BaSr2V2O8 (space group R3m); revPBE0 (remark: doubtful: the cell and its end members may not have kept one structure); E_mix (ref. Ba3V2O8 and Sr3V2O8, both R-3m): 14.79 meV per atom